{"compound": "Ir2ScLu", "space_group": "#225", "method": "r2SCAN", "net magnetic moment [μB per atom]": 0.0}
{"compound": "Cu4RbSe3", "space_group": "#123", "method": "r2SCAN", "net magnetic moment [μB per atom]": 0.0}